First-principles data

a-SiO2 with an OH site density of 4.1 sites/nm², reaction Mo(MeCp)(CO)2(NO) → Mo(MeCp)(CO)(NO)* + CO (Mo(MeCp)(CO)2(NO) = dicarbonyl(methylcyclopentadienyl)(nitrosyl)molybdenum) at a full inhibitor layer of acetic acid (bound by AcOH + OH* → C2H3O2* + H2O; 3.4 per nm²), 1.45 nm² supercell, gas pressure 10 Pa | transition-state theory on r²SCAN+rVV10 (remark: not checked against measurements; an unconfirmed saddle; one patch of a glass that a learned potential made; the separated products may be too high; the slab has a lower form; with estimated vibrations) | log10 of the net rate per site in s⁻¹ at 150 °C, for this reaction in the absence of competing ones: -17.9 | log10 of the net rate per site in s⁻¹ at 250 °C, for this reaction in the absence of competing ones: -14.9 | log10 of the net rate per site in s⁻¹ at 350 °C, for this reaction in the absence of competing ones: -12.8
Ru (0001), bare, reaction [C2H5S]* + Hf(NMe2)4 → NMe2* + [C2H5S]Hf(NMe2)3 (Hf(NMe2)4 = tetrakis(dimethylamido)hafnium) at a full inhibitor layer of diethyl disulfide (bound by Et2S2 → 2 C2H5S*; 2.5 per nm²), less one molecule per cell,, 1.57 nm² supercell, gas pressure 10 Pa | transition-state theory on rev-vdW-DF2//r²SCAN+rVV10 (remark: not checked against measurements; an unconfirmed saddle; the separated products may be too high; with estimated vibrations) | log10 of the net rate per site in s⁻¹ at 150 °C, for this reaction in the absence of competing ones: -12.8 | log10 of the net rate per site in s⁻¹ at 250 °C, for this reaction in the absence of competing ones: -9.8 | log10 of the net rate per site in s⁻¹ at 350 °C, for this reaction in the absence of competing ones: -7.7
W (110), bare, reaction [C6H6N]* + HfCp2Me2 → Me* + [C6H6N]Hf(C5H5)2Me* (HfCp2Me2 = bis(cyclopentadienyl)dimethylhafnium) at a full inhibitor layer of aniline (bound by aniline → C6H6N* + ½ H2; 2.7 per nm²), 1.48 nm² supercell, gas pressure 10 Pa | transition-state theory on r²SCAN+rVV10 (remark: not checked against measurements; from a constrained structure, not a true saddle; its electronic state is in doubt; the product can fall back, so it assumes a further step that takes 1 s; with estimated vibrations) | log10 of the net rate per site in s⁻¹ at 150 °C, for this reaction in the absence of competing ones: -1.3 | log10 of the net rate per site in s⁻¹ at 250 °C, for this reaction in the absence of competing ones: -4.3 | log10 of the net rate per site in s⁻¹ at 350 °C, for this reaction in the absence of competing ones: -6.3
a-Al2O3 with an OH site density of 7.2 sites/nm², reaction [C6H6N]* + WOCl4 → Cl* + [C6H6N]WOCl3 at a full inhibitor layer of aniline (bound by aniline + OH* → C6H6N* + H2O; 4.5 per nm²), 1.11 nm² supercell, gas pressure 10 Pa | transition-state theory on rev-vdW-DF2//r²SCAN+rVV10 (remark: not checked against measurements; from a constrained structure, not a true saddle; one patch of a glass that a learned potential made; the constraint may raise the top; the slab has a lower form; with estimated vibrations) | log10 of the net rate per site in s⁻¹ at 250 °C, for this reaction in the absence of competing ones: -20.4 | log10 of the net rate per site in s⁻¹ at 400 °C, for this reaction in the absence of competing ones: -15.9 | log10 of the net rate per site in s⁻¹ at 550 °C, for this reaction in the absence of competing ones: -13.0
Cu (111), bare, reaction Ru(tmm)(CO)3 → Ru(tmm)(CO)2* + CO* (Ru(tmm)(CO)3 = tricarbonyl(trimethylenemethane)ruthenium) at a full inhibitor layer of imidazole (bound by imidazole → C3H3N2* + ½ H2; 6.1 per nm²), less one molecule per cell,, 1.48 nm² supercell, gas pressure 10 Pa | transition-state theory on rev-vdW-DF2//r²SCAN+rVV10 (remark: not checked against measurements; a surface atom is drawn up, over an unknown barrier; an unconfirmed saddle; the product can fall back, so it assumes a further step that takes 1 s; with estimated vibrations) | log10 of the net rate per site in s⁻¹ at 150 °C, for this reaction in the absence of competing ones: -28.8 | log10 of the net rate per site in s⁻¹ at 250 °C, for this reaction in the absence of competing ones: -25.8 | log10 of the net rate per site in s⁻¹ at 350 °C, for this reaction in the absence of competing ones: -23.8
bare Pt(111), reaction C5H4N* + H2 → pyridine + H* at a full inhibitor layer of pyridine (bound by pyridine → C5H4N* + ½ H2; 4.2 per nm²), 1.67 nm² cell, gas at 10 Pa | transition-state theory on optB88-vdW//r²SCAN+rVV10 (remark: r2SCAN+rVV10 missed its lab check on layers' densities and losses; the loss may only thin the layer) | log10 of the net rate per site in s⁻¹ at 150 °C, for this reaction in the absence of competing ones: -3.2 | log10 of the net rate per site in s⁻¹ at 250 °C, for this reaction in the absence of competing ones: -1.9 | log10 of the net rate per site in s⁻¹ at 350 °C, for this reaction in the absence of competing ones: -1.1 | log10 of the net rate per site in s⁻¹ at 450 °C, for this reaction in the absence of competing ones: -0.5
Mo (110), bare, reaction C6H5* + H2 → C6H6 + H* at a full inhibitor layer of C6H6 (bound by C6H6 → C6H5* + ½ H2; 2.6 per nm²), 1.54 nm² supercell, gas pressure 10 Pa | transition-state theory on optB88-vdW//r²SCAN+rVV10 (remark: r2SCAN+rVV10 missed its lab check on layers' densities and losses; a lower path may exist; the loss may only thin the layer) | log10 of the net rate per site in s⁻¹ at 150 °C, for this reaction in the absence of competing ones: -5.4 | log10 of the net rate per site in s⁻¹ at 250 °C, for this reaction in the absence of competing ones: -3.0 | log10 of the net rate per site in s⁻¹ at 350 °C, for this reaction in the absence of competing ones: -1.7 | log10 of the net rate per site in s⁻¹ at 450 °C, for this reaction in the absence of competing ones: -0.8
pristine NiSi(010) in the Pnma setting, where b is the smallest lattice parameter, reaction [C4H9S]* + Ru(EtCp)2 → EtCp* + [C4H9S]Ru(EtCp) (Ru(EtCp)2 = bis(ethylcyclopentadienyl)ruthenium) at a full inhibitor layer of butanethiol (bound by BuSH → C4H9S* + H*; 4.4 per nm²), less one molecule per cell,, 1.13 nm² supercell, gas pressure 10 Pa | transition-state theory on rev-vdW-DF2//r²SCAN+rVV10 (remark: not checked against measurements; from a constrained structure, not a true saddle; the reference layer relaxed to a lower form; the slab has a lower form; with estimated vibrations) | log10 of the net rate per site in s⁻¹ at 150 °C, for this reaction in the absence of competing ones: -36.8 | log10 of the net rate per site in s⁻¹ at 250 °C, for this reaction in the absence of competing ones: -30.0 | log10 of the net rate per site in s⁻¹ at 350 °C, for this reaction in the absence of competing ones: -25.4
a-HfO2 with an OH site density of 6.7 sites/nm², reaction O-H* + HfCp(OMe)3 → O-Hf(OMe)3* + CpH (HfCp(OMe)3 = (cyclopentadienyl)trimethoxohafnium) at a full inhibitor layer of aniline (bound by aniline + OH* → C6H6N* + H2O; 4.2 per nm²), less one molecule per cell,, 1.19 nm² supercell, gas pressure 10 Pa | transition-state theory on r²SCAN+rVV10 (remark: not checked against measurements; a higher saddle may lie on the way; one patch of a glass that a learned potential made; the top may be a constrained point on the way into the layer; with estimated vibrations) | log10 of the net rate per site in s⁻¹ at 150 °C, for this reaction in the absence of competing ones: -5.4 | log10 of the net rate per site in s⁻¹ at 250 °C, for this reaction in the absence of competing ones: -6.1 | log10 of the net rate per site in s⁻¹ at 350 °C, for this reaction in the absence of competing ones: -6.6
clean (100) surface of TiN, reaction [C4H9S]* + SiH3(NSi2H6) → NSi2H6* + [C4H9S]SiH3 at a full inhibitor layer of butanethiol (bound by BuSH → C4H9S* + ½ H2; 5.6 per nm²), less one molecule per cell,, 1.78 nm² supercell, gas pressure 10 Pa | transition-state theory on r²SCAN+rVV10 (remark: not checked against measurements; a higher saddle may lie on the way; an unconfirmed saddle; its electronic state is in doubt; other bonds change too; the reference layer relaxed to a lower form; with estimated vibrations) | log10 of the net rate per site in s⁻¹ at 150 °C, for this reaction in the absence of competing ones: -22.0 | log10 of the net rate per site in s⁻¹ at 250 °C, for this reaction in the absence of competing ones: -18.5 | log10 of the net rate per site in s⁻¹ at 350 °C, for this reaction in the absence of competing ones: -16.1
hydroxylated monoclinic ZrO2(-111) facet bearing 4.5 bridging OH groups per square nanometer, reaction [C6H5N]H* + Zr(NMe2)4 → [C6H5N]Zr(NMe2)3* + HNMe2 (Zr(NMe2)4 = tetrakis(dimethylamido)zirconium) at a full inhibitor layer of aniline (bound by aniline + OH* → C6H6N* + H2O; 2.3 per nm²), less one molecule per cell,, 1.33 nm² supercell, gas pressure 10 Pa | transition-state theory on optB88-vdW//r²SCAN+rVV10 (remark: not checked against measurements; with estimated vibrations) | log10 of the net rate per site in s⁻¹ at 150 °C, for this reaction in the absence of competing ones: -1.5 | log10 of the net rate per site in s⁻¹ at 250 °C, for this reaction in the absence of competing ones: -0.8 | log10 of the net rate per site in s⁻¹ at 350 °C, for this reaction in the absence of competing ones: -2.0
non-crystalline Si3N4 with 4.3 surface NH2 and 4.3 surface NH per square nanometer, reaction N-H* + Hf(NMe2)4 → N-Hf(NMe2)3* + HNMe2 (Hf(NMe2)4 = tetrakis(dimethylamido)hafnium) at a full inhibitor layer of benzoic acid (bound by PhCOOH + NH2* → C7H5O2* + NH3; 4.3 per nm²), less one molecule per cell,, 1.16 nm² supercell, gas pressure 10 Pa | transition-state theory on r²SCAN+rVV10 (remark: not checked against measurements; a higher saddle may lie on the way; its edge-sharing tetrahedra may be unusually reactive; one patch of a glass that a learned potential made; the slab has a lower form; with estimated vibrations) | log10 of the net rate per site in s⁻¹ at 150 °C, for this reaction in the absence of competing ones: -41.3 | log10 of the net rate per site in s⁻¹ at 250 °C, for this reaction in the absence of competing ones: -34.7 | log10 of the net rate per site in s⁻¹ at 350 °C, for this reaction in the absence of competing ones: -30.2
La2O3(0001) (hexagonal, hydroxylated, 10.0 OH/nm²), reaction MoCl5 → MoCl4* + Cl* at a full inhibitor layer of aniline (bound by aniline + OH* → C6H6N* + H2O; 3.3 per nm²), less one molecule per cell,, 1.20 nm² supercell, gas pressure 10 Pa | transition-state theory on HSE06-D3(BJ)//r²SCAN+rVV10 (remark: not checked against measurements; a product has no bond to the surface, and might desorb; a surface atom is drawn up, over an unknown barrier; from a constrained structure, not a true saddle; other bonds change too; the adsorbed precursor is ionized, so this holds only at about one per cell; the slab has a lower form; the surface has many forms, and lower ones may exist; with estimated vibrations) | log10 of the net rate per site in s⁻¹ at 250 °C, for this reaction in the absence of competing ones: 4.1 | log10 of the net rate per site in s⁻¹ at 400 °C, for this reaction in the absence of competing ones: 4.1 | log10 of the net rate per site in s⁻¹ at 550 °C, for this reaction in the absence of competing ones: 4.0
amorphous WO3 with 4.1 OH per nm² (a model of tungsten's native oxide), carrying the product of O-H* + RuCpEt(CO)2 → O-Ru(C5H5)(CO)2* + C2H6, reaction Ru(C5H5)(CO)2* + H2 → RuH(CO)2* + CpH, 1.46 nm² supercell, gas pressure 10 Pa | transition-state theory on HSE06-D3(BJ)//r²SCAN+rVV10 (remark: not checked against measurements; a lower path may exist; one patch of a glass that a learned potential made; other bonds change too; the precursor's own reaction is doubtful) | log10 of the net rate per site in s⁻¹ at 150 °C, for this reaction in the absence of competing ones: -16.8 | log10 of the net rate per site in s⁻¹ at 250 °C, for this reaction in the absence of competing ones: -12.6 | log10 of the net rate per site in s⁻¹ at 350 °C, for this reaction in the absence of competing ones: -9.8 | log10 of the net rate per site in s⁻¹ at 450 °C, for this reaction in the absence of competing ones: -7.7
amorphous Ta2O5 with 4.7 OH per nm², reaction O-H* + Ru(PhEt)(Et-chd) → O-Ru(PhEt)(Et-chd·H)* (Ru(PhEt)(Et-chd) = (1-ethyl-1,4-cyclohexadiene)(ethylbenzene)ruthenium), 1.27 nm² cell, gas at 10 Pa | transition-state theory on rev-vdW-DF2//r²SCAN+rVV10 (remark: this method missed its lab check on sticking probabilities; a lower path may exist; a structure isn't fully relaxed; one patch of a glass that a learned potential made; the path runs on past a lower product; the product can fall back, so it assumes a further step that takes 1 s; the slab has a lower form) | log10 of the net rate per site in s⁻¹ at 150 °C, for this reaction in the absence of competing ones: -10.0 | log10 of the net rate per site in s⁻¹ at 250 °C, for this reaction in the absence of competing ones: -11.2 | log10 of the net rate per site in s⁻¹ at 350 °C, for this reaction in the absence of competing ones: -12.0 | log10 of the net rate per site in s⁻¹ at 450 °C, for this reaction in the absence of competing ones: -12.6
bare cubic TaN(100), distorted, reaction [C6H6N]* + Ta(NMe2)5 → NMe2* + [C6H6N]Ta(NMe2)4* (Ta(NMe2)5 = pentakis(dimethylamido)tantalum) at a full inhibitor layer of aniline (bound by aniline → C6H6N* + ½ H2; 3.9 per nm²), less one molecule per cell,, 1.54 nm² cell, gas at 10 Pa | transition-state theory on rev-vdW-DF2//r²SCAN+rVV10 (remark: not checked against measurements; from a constrained structure, not a true saddle; its electronic state is in doubt; the final products' energy is unknown; the ideal slab's distortion is peculiar to this cell; with estimated vibrations) | log10 of the net rate per site in s⁻¹ at 150 °C, for this reaction in the absence of competing ones: -69.2 | log10 of the net rate per site in s⁻¹ at 250 °C, for this reaction in the absence of competing ones: -57.1 | log10 of the net rate per site in s⁻¹ at 350 °C, for this reaction in the absence of competing ones: -48.8
native oxide of molybdenum, modeled as amorphous MoO3 with 4.1 OH per nm², reaction [C5H5N]* + Ru(tmm)(CO)3 → [C5H5N]Ru(tmm)(CO)2* + CO (Ru(tmm)(CO)3 = tricarbonyl(trimethylenemethane)ruthenium) at a full inhibitor layer of pyridine (bound by pyridine → C5H4N* + H*; 2.0 per nm²), less one molecule per cell,, 1.46 nm² supercell, gas pressure 10 Pa | transition-state theory on optB88-vdW//r²SCAN+rVV10 (remark: not checked against measurements; a structure isn't fully relaxed; from a constrained structure, not a true saddle; one patch of a glass that a learned potential made; with estimated vibrations) | log10 of the net rate per site in s⁻¹ at 150 °C, for this reaction in the absence of competing ones: -19.2 | log10 of the net rate per site in s⁻¹ at 250 °C, for this reaction in the absence of competing ones: -15.6 | log10 of the net rate per site in s⁻¹ at 350 °C, for this reaction in the absence of competing ones: -13.2
clean C54-TiSi2(001) surface, reaction Ru(EtCp)(dmpd) → Ru(EtCp)* + dmpd* (Ru(EtCp)(dmpd) = (2,4-dimethylpentadienyl)(ethylcyclopentadienyl)ruthenium), 1.57 nm² supercell, gas pressure 10 Pa | transition-state theory on rev-vdW-DF2//r²SCAN+rVV10 (remark: this method missed its lab check on sticking probabilities; a higher saddle may lie on the way; its electronic state is in doubt; the adsorbed molecule has a nearly broken bond; the saddle may be that of another motion; the slab has a lower form) | log10 of the net rate per site in s⁻¹ at 150 °C, for this reaction in the absence of competing ones: 4.2 | log10 of the net rate per site in s⁻¹ at 250 °C, for this reaction in the absence of competing ones: 4.1 | log10 of the net rate per site in s⁻¹ at 350 °C, for this reaction in the absence of competing ones: 4.0 | log10 of the net rate per site in s⁻¹ at 450 °C, for this reaction in the absence of competing ones: 3.8
Si(100)-2×1:H, with a single H on every dimer atom, reaction Si-H* + MoO2Cl2 → Si-Cl* + MoHO2Cl, 1.18 nm² supercell, gas pressure 10 Pa | transition-state theory on rev-vdW-DF2//r²SCAN+rVV10 (remark: this method missed its lab check on sticking probabilities; a lower, reacted state exists) | log10 of the net rate per site in s⁻¹ at 150 °C, for this reaction in the absence of competing ones: -7.7 | log10 of the net rate per site in s⁻¹ at 250 °C, for this reaction in the absence of competing ones: -6.4 | log10 of the net rate per site in s⁻¹ at 350 °C, for this reaction in the absence of competing ones: -5.4 | log10 of the net rate per site in s⁻¹ at 450 °C, for this reaction in the absence of competing ones: -4.7
Ir (111), bare, reaction [C5H14NSi]* + Hf(NMe2)4 → NMe2* + [C5H14NSi]Hf(NMe2)3* (Hf(NMe2)4 = tetrakis(dimethylamido)hafnium) at a full inhibitor layer of (dimethylamino)trimethylsilane (bound by SiMe3(NMe2) → SiC5H14N* + ½ H2; 1.9 per nm²), 1.59 nm² supercell, gas pressure 10 Pa | transition-state theory on r²SCAN+rVV10 (remark: not checked against measurements; the product can fall back, so it assumes a further step that takes 1 s; with estimated vibrations) | log10 of the net rate per site in s⁻¹ at 150 °C, for this reaction in the absence of competing ones: -28.1 | log10 of the net rate per site in s⁻¹ at 250 °C, for this reaction in the absence of competing ones: -26.8 | log10 of the net rate per site in s⁻¹ at 350 °C, for this reaction in the absence of competing ones: -25.8
bare WC(0001), W-terminated, reaction Ru(dmbd)(CO)3 → Ru(dmbd)(CO)2* + CO* (Ru(dmbd)(CO)3 = tricarbonyl(2,3-dimethylbutadiene)ruthenium), 0.88 nm² supercell, gas pressure 10 Pa | transition-state theory on optB88-vdW//r²SCAN+rVV10 (remark: r2SCAN+rVV10 missed its lab check on sticking probabilities; a lower path may exist; other bonds change too; the product can fall back, so it assumes a further step that takes 1 s) | log10 of the net rate per site in s⁻¹ at 150 °C, for this reaction in the absence of competing ones: -1.0 | log10 of the net rate per site in s⁻¹ at 250 °C, for this reaction in the absence of competing ones: -0.6 | log10 of the net rate per site in s⁻¹ at 350 °C, for this reaction in the absence of competing ones: -0.4 | log10 of the net rate per site in s⁻¹ at 450 °C, for this reaction in the absence of competing ones: -0.2
wurtzite CoO(0001) with 5.7 bridging OH per nm² (a model of cobalt's native oxide), reaction RuCpEt(CO)2 → Ru(C5H5)(CO)2* + Et* (RuCpEt(CO)2 = dicarbonyl(cyclopentadienyl)(ethyl)ruthenium), 1.40 nm² cell, gas at 10 Pa | transition-state theory on rev-vdW-DF2//r²SCAN+rVV10 (remark: this method missed its lab check on sticking probabilities; a lower path may exist; the product can fall back, so it assumes a further step that takes 1 s; the saddle may be that of another motion; this method nearly closes the oxide's gap; with estimated vibrations) | log10 of the net rate per site in s⁻¹ at 150 °C, for this reaction in the absence of competing ones: -17.3 | log10 of the net rate per site in s⁻¹ at 250 °C, for this reaction in the absence of competing ones: -16.8 | log10 of the net rate per site in s⁻¹ at 350 °C, for this reaction in the absence of competing ones: -16.5 | log10 of the net rate per site in s⁻¹ at 450 °C, for this reaction in the absence of competing ones: -16.3